Computed values

With r2SCAN+rVV10, we obtain for Pca2₁ Hf$_{0.5}$Zr$_{0.5}$O$_2$ with 12.5% Ti on the cation sites ((001) film, -2% biaxial strain, one Hf$_{14}$Zr$_{14}$Ti$_4$O$_{64}$ SQS, lowest-barrier unconstrained switching path found, 32 f.u.) a cell volume per cation at the saddle point of 32.12 Å³ and a calculated bandgap energy (at the transition state) of 3.39 eV.
Calculations on zinc-blende AlN co-doped with 2.08% Ca on the cation sublattice and 2.08% O on the anion sublattice (zero external stress, random alloy modelled by one Al$_{47}$CaN$_{47}$O SQS) with r2SCAN+rVV10 yield a volume per cation of 21.02 Å³.
With r2SCAN+rVV10, we obtain for La,V-codoped polar orthorhombic HfO$_2$ (Pca2₁) with 3.12% La and 3.12% V on the cation sites (zero external stress, random alloy modelled by one Hf$_{30}$LaVO$_{64}$ SQS) a volume per cation of 33.52 Å³ and a d$_{polar}$, anion average, referenced to fluorite sites of 0.265 Å.
With r2SCAN+rVV10, we obtain for wurtzite Al0.75Sc0.25N with Mg on 8.33% of the cation sites and Ti on 8.33% of the cation sites (stress-free, one quasi-random Al28Sc12Ti4Mg4N48 cell, lowest unconstrained path found for polarization reversal in 48 formula units) a cell volume per cation at the saddle point of 22.05 Å³, a c/a ratio at the transition state of 1.300 and a calculated bandgap energy (at the transition state) of 1.52 eV.
With r2SCAN+rVV10, we obtain for lithium- and hafnium-codoped wurtzite GaN, with 12.5% and 25% of cation sites occupied, respectively (fully relaxed, one Ga$_{30}$Hf$_{12}$Li$_6$N$_{48}$ SQS, uniform switching through the layered hexagonal (P6_3/mmc) structure) a cell volume per cation at the saddle point of 23.52 Å³, a c/a ratio at the transition state of 1.327 and a calculated bandgap energy (at the transition state) of 1.81 eV.
Calculations on ZrO$_2$ (Pca2₁) (on a (011) polar-phase template at -1% epitaxial strain, each phase in its own minimum-energy orientation) with r2SCAN+rVV10 yield a volume per cation of 33.52 Å³ and an average in-plane stress (positive = tensile, negative = compressive) of -3.8 GPa.
With r2SCAN+rVV10, we obtain for the antipolar Pbca phase of Hf$_{0.25}$Zr$_{0.75}$O$_2$ with La substituted on 6.25% of the cation sites and 1.56% of the O sites vacant for charge compensation (zero external stress, random alloy modelled by one Zr$_{23}$Hf$_7$La$_2$O$_{63}$ SQS) a volume per cation of 34.13 Å³.
Calculations on calcium- and silicon-codoped wurtzite Al$_{0.67}$Sc$_{0.33}$N, with 8.33% and 8.33% of cation sites occupied, respectively (0 GPa, one Al$_{24}$Sc$_{16}$Si$_4$Ca$_4$N$_{48}$ quasirandom supercell, lowest of the unconstrained ferroelectric switching paths found, 48 formula units) with r2SCAN+rVV10 yield a cell volume per cation at the saddle point of 24.04 Å³, a c/a ratio at the transition state of 1.504 and a calculated bandgap energy (at the transition state) of 2.67 eV.
Calculations on polar orthorhombic (Pca21) Hf0.5Zr0.5O2 with Sr on 6.25% of the cation sites and W on 6.25% of the cation sites (stress-free, one quasi-random Hf14Zr14Sr2W2O64 cell, lowest unconstrained path found for polarization reversal in 32 formula units) with r2SCAN+rVV10 yield a cell volume per cation at the saddle point of 34.50 Å³ and a calculated bandgap energy (at the transition state) of 3.03 eV.
Calculations on polar orthorhombic (Pca21) HfO2 with Sn on 6.25% of the cation sites ((001) film at 0% biaxial strain, one quasi-random Hf30Sn2O64 cell, uniform polarization reversal through the tetragonal structure) with r2SCAN+rVV10 yield a cell volume per cation at the saddle point of 33.28 Å³ and a calculated bandgap energy (at the transition state) of 4.78 eV.
Calculations on antipolar orthorhombic (Pbca) ZrO2 with La on 12.5% of the cation sites and compensating vacancies on 3.12% of the O sites (clamped to the polar phase's (111) plane at -2% biaxial strain, in its own lowest orientation, one quasi-random Zr28La4O62 cell) with r2SCAN+rVV10 yield a volume per cation of 34.41 Å³ and an average in-plane stress (positive = tensile, negative = compressive) of -5.9 GPa.
Calculations on magnesium- and titanium-codoped wurtzite AlN, with 16.7% and 16.7% of cation sites occupied, respectively ((0001) film, +2% biaxial strain, one Al$_{32}$Mg$_8$Ti$_8$N$_{48}$ SQS, lowest-barrier unconstrained switching path found, 48 f.u.) with r2SCAN+rVV10 yield a cell volume per cation at the saddle point of 22.47 Å³, a c/a ratio at the transition state of 1.512 and a calculated bandgap energy (at the transition state) of 1.81 eV.
Calculations on nonpolar layered hexagonal AlN in which the layers are held flat, magnesium substitutes for 6.25% of the cations and 2.08% of the nitrogen sites are left empty to compensate (zero external stress, random alloy modelled by one Al$_{45}$Mg$_3$N$_{47}$ SQS) with r2SCAN+rVV10 yield a volume per cation of 19.67 Å³ and a lattice parameter ratio c/a of 1.246.
With r2SCAN+rVV10, we obtain for polar orthorhombic (Pca21) ZrO2 with Ge on 3.12% of the cation sites and Ti on 3.12% of the cation sites (stress-free, one quasi-random Zr30GeTiO64 cell, uniform polarization reversal with oxygen crossing the cation planes, through Pbcm) a cell volume per cation at the saddle point of 32.73 Å³ and a calculated bandgap energy (at the transition state) of 3.58 eV.
Calculations on vacancy-compensated Ca-doped Pca2₁ Hf$_{0.5}$Zr$_{0.5}$O$_2$, Ca on 6.25% of cation sites and vacancies on 3.12% of O sites (coherent with the (111) plane of the polar phase at 0% biaxial strain, in its own most stable orientation, one SQS supercell (Hf$_{15}$Zr$_{15}$Ca$_2$O$_{62}$)) with r2SCAN+rVV10 yield a volume per cation of 33.85 Å³ and an average in-plane stress (positive = tensile, negative = compressive) of 0.1 GPa.
Calculations on polar orthorhombic (Pca21) ZrO2 with Ba on 6.25% of the cation sites and compensating vacancies on 3.12% of the O sites (clamped to the polar phase's (001) plane at +2% biaxial strain, in its own lowest orientation, one quasi-random Zr30Ba2O62 cell) with r2SCAN+rVV10 yield a volume per cation of 35.05 Å³ and an average in-plane stress (positive = tensile, negative = compressive) of 3.6 GPa.